DFT (PBEsol) gives the (100) surface of YAlO3 (Pnma) (10.7 Å film) a mean nearest-neighbour (NN) spacing of 1.944 Å, an extent of the slab's atomic coordinates along the surface normal of 9.813 Å and a smallest interatomic separation of 1.822 Å. DFT (PBEsol) predicts that the (010) surface of RhWO2S2 (Cmmm) (12.0 Å film) has a mean nearest-neighbour (NN) spacing of 2.109 Å, an extent of the slab's atomic coordinates along the surface normal of 11.46 Å and a smallest interatomic separation of 2.015 Å. PBE+D3(BJ) gives a sheet of Hf2S2SeTe (Pm) (1 layer) a mean nearest-neighbour (NN) spacing of 2.618 Å, a geometric thickness (center to center of the outermost atoms) of 3.299 Å, a cell parameter a of 3.710 Å and a unit-cell edge length b of 6.435 Å. DFT (PBEsol) predicts that the (100) surface of ZnO (P42/mnm) (8.3 Å film) has a mean nearest-neighbour (NN) spacing of 1.892 Å, an extent of the slab's atomic coordinates along the surface normal of 6.094 Å and a smallest interatomic separation of 1.849 Å. DFT (PBEsol) predicts that the (100) facet of Al2ScLaO6 (#44) (slab thickness = 5.3 Å) has a mean nearest-neighbour (NN) spacing of 1.913 Å, an extent of the slab's atomic coordinates along the surface normal of 4.260 Å and a smallest interatomic separation of 1.814 Å. DFT (PBEsol) predicts that the (11-20) surface of Al2CS (R3m) (3.4 Å film) has a mean nearest-neighbour (NN) spacing of 2.003 Å, an extent of the slab's atomic coordinates along the surface normal of 2.281 Å and a smallest interatomic separation of 1.910 Å. DFT (PBEsol) predicts that the (001) facet of B20 manganese silicide (slab thickness = 9.0 Å) has a mean nearest-neighbour (NN) spacing of 2.310 Å, an extent of the slab's atomic coordinates along the surface normal of 7.542 Å and a smallest interatomic separation of 2.273 Å. r2SCAN meta-GGA gives the (010) facet of ditantalum pentoxide (#65) (slab thickness = 19.5 Å) a mean nearest-neighbour (NN) spacing of 1.933 Å, an extent of the slab's atomic coordinates along the surface normal of 17.56 Å and a smallest interatomic separation of 1.881 Å. DFT (PBE) predicts that the (001) facet of fcc indium metal (slab thickness = 7.2 Å) (remark: doubtful) has a mean nearest-neighbour (NN) spacing of 3.347 Å. DFT (PBEsol) predicts that the (10-10) surface of ScCuSi (P-62m) (21.9 Å film) has a mean nearest-neighbour (NN) spacing of 2.532 Å, an extent of the slab's atomic coordinates along the surface normal of 20.97 Å and a smallest interatomic separation of 2.398 Å. DFT (PBE) gives the (001) facet of C49 titanium disilicide (slab thickness = 8.9 Å) a mean nearest-neighbour (NN) spacing of 2.477 Å, an extent of the slab's atomic coordinates along the surface normal of 7.391 Å and a smallest interatomic separation of 2.368 Å. DFT (PBEsol) gives the (10-11) facet of CuNi2Co2 (#166) (slab thickness = 8.5 Å) a mean nearest-neighbour (NN) spacing of 2.381 Å, an extent of the slab's atomic coordinates along the surface normal of 7.695 Å and a smallest interatomic separation of 2.325 Å.